Calculated properties

YRhInGa4 in No. 123 was studied in AM05+SOC, where its density of states within about 0.2 eV of the Fermi level equals 0.278 states/eV per atom.
Within MS2, BaPtAl2 in No. 160 is found to have a density of states within about 0.2 eV of the Fermi level of 0.710 states/eV per atom and a mean Fermi velocity of 3.544 10⁵ m/s.
TaRu7 in P-6m2 was studied in WC, where its density of states within about 0.2 eV of the Fermi level equals 0.874 states/eV per atom.
Within HSE06, PdGe in P213 is found to have a density of states within about 0.2 eV of the Fermi level of 0.242 states/eV per atom.
HfZr2AlC4 in No. 47 was studied in HSE06, where its density of states within about 0.2 eV of the Fermi level equals 0.339 states/eV per atom.
Ta4N3 in No. 139 (+2.4% strain along [001], no Poisson relaxation) was studied in r2SCAN, where its density of states within about 0.2 eV of the Fermi level equals 0.270 states/eV per atom, its energy relative to the unstrained cell equals 12.21 meV/atom and its uniaxial stress, positive in tension equals 13.12 GPa.
Zr2AgAl in No. 123 was studied in HSE06, where its density of states within about 0.2 eV of the Fermi level equals 0.722 states/eV per atom and its mean Fermi velocity equals 3.964 10⁵ m/s.
Within PBEsol+SOC, WMoIrPt in No. 47 is found to have a density of states within about 0.2 eV of the Fermi level of 0.608 states/eV per atom.
Nb2Pd3 in No. 71 (-3% uniaxial strain parallel to [010]) was studied in OFR2, where its density of states within about 0.2 eV of the Fermi level equals 0.726 states/eV per atom.
Within PBEsol, CsCl-type YAl is found to have a density of states within about 0.2 eV of the Fermi level of 0.355 states/eV per atom, a mean Fermi velocity of 5.425 10⁵ m/s, a Drude plasma energy (mean over directions) of 3.600 eV and a resistivity times mean free path, ρλ (mean over directions) of 23.38 10⁻¹⁶ Ω m².
Within OFR2, Y3As2Bi in No. 164 (+0.8% (0001) biaxial strain) is found to have a density of states within about 0.2 eV of the Fermi level of 0.173 states/eV per atom, an energy relative to the unstrained cell of 1.009 meV/atom and a mean in-plane stress, positive in tension of 0.999 GPa.
Within PBEsol, ZrZn2Ge in No. 123 is found to have a density of states within about 0.2 eV of the Fermi level of 0.313 states/eV per atom, a mean Fermi velocity of 7.438 10⁵ m/s, a shear modulus (Hill average) of 63.84 GPa, a Young's modulus (Hill average) of 161.5 GPa, an elastic constant C11 of 206.3 GPa and an elastic constant C12 of 84.04 GPa.